crystal	space group	case	theory	remark	result
In4Co2Sc5	Pbam, #55	-	r2SCAN	-	magnetization M 0.00 μB per atom
TiMnGa2	P4/mmm	-	r2SCAN	-	density ρ 6.75 g/cm3; energy relative to competing phases -12 meV atom⁻¹; cohesive energy E_c 3.80 eV atom⁻¹; DOS at the Fermi level 0.52 per eV per atom
Al2InF9	P321, #150	-	r2SCAN	-	modulus of elasticity in shear 43 GPa; Young's modulus (Y) 84 GPa
ZnLiF3	R3c, #161	-	HSE06	-	calculated bandgap energy 7.03 eV
HgMn2Te4	Fd-3m	-	r²SCAN, for the best-conducting or the mean polarisation	above a zero of ε1 at 1.42 eV that is too damped to count	energy of the first plasmon for the polarisation of highest conductivity or averaged over polarisations 15.14 eV
MoLu2O6	C2/c, #15	-	r2SCAN	-	modulus of elasticity in shear 58 GPa; Young's modulus (Y) 152 GPa
CaSb3	P-1	-	r²SCAN with spin-orbit coupling	-	E_inv (r2SCAN, negative for inverted bands) -0.20 eV
Al2GeS	I-42d	(211) surface	r2SCAN	-	surface energy γ 0.84 J m-2
Cu2LiAsS4	I-42m, #121	-	r2SCAN	-	BTE-calculated LTC along the a axis at 300 K using r2SCAN 4.66 W/m-K; lattice thermal conductivity along the b axis at 300 K (BTE, r2SCAN) 4.66 W/m-K; c-axis phonon thermal conductivity κ_ph at T = 300 K (Boltzmann transport equation, r²SCAN meta-GGA) 4.98 W/m-K; phonon mean free path at which the normalized cumulative κ_L reaches 0.5 (BTE with r2SCAN, T = 300 K) 98.8 nm; isotope-pure κ_ph at T = 300 K, averaged over directions (BTE, r2SCAN) 4.79 W/m-K; proportion of heat-carrying phonon scattering due to four-phonon interactions in an r2SCAN BTE calculation at 300 K 14.6 %
HfCaN2	R-3m, #166	-	Boltzmann equation in r²SCAN	-	r2SCAN BTE coherent share of κ_lat at 300 K 1.44 %; ratio of largest to smallest principal lattice thermal conductivity at 300 K from the phonon Boltzmann equation at the r²SCAN level 1.64; r2SCAN BTE phonon thermal conductivity κ_ph in the direction of poorest heat conduction at 300 K 10.29 W/m-K; r2SCAN Boltzmann-equation mean phonon linewidth relative to frequency at 300 K 2.16 %; mean κ_lat at T = 300 K obtained by solving the phonon Boltzmann equation with r2SCAN force constants 14.65 W/m-K
CdCN2	R-3m, #166	-	AMSET without the carriers' screening of phonons (r²SCAN's bands fitted to HSE06's, with spin-orbit coupling)	-	p-type carrier mobility at 900 K computed with AMSET 2 cm²/Vs; (S²σ)_max for hole doping (AMSET, T = 900 K) 15.5 μW/(cm K²); AMSET-predicted Seebeck coefficient α at n_h = 10¹⁹ cm⁻³ and T = 900 K 617 μV K⁻¹; dimensionless figure of merit at 900 K, optimized over hole concentration, for an assumed phonon thermal conductivity 0.96; hole mobility μ_h at 900 K along the second-highest-mobility axis (AMSET) 2 cm²/Vs; intrinsic hole–polar-phonon scattering rate at 900 K 918.2 per ps
NaHg7	Fm-3m	-	r2SCAN	-	modulus of elasticity in shear 4 GPa; Young's modulus (Y) 11 GPa
Mo4Nb3Ti2(10-13) surface	P-3m1, #164	-	r²SCAN+rVV10	-	surface energy γ 2.79 J m-2
MgZnPtO4	P4122	temperature: 300, grain: 20	r2SCAN	-	c-axis phonon thermal conductivity κ_ph at T = 300 K (Boltzmann transport equation, r²SCAN meta-GGA) 33.66 W/m-K
Co8Si	I4/mmm, #139	-	r2SCAN	-	magnetization M 1.54 μB per atom
AlSiP	P3m1	donors: 5, acceptors: 5, bias: 0.3	Kwant, on bands from HSE06 with spin-orbit coupling	or less, for an indirect gap, without phonons	tunnelling current at a reverse bias of 0.3 V -6 log₁₀ of A/cm²; peak forward tunneling current density -6 log₁₀ of A/cm²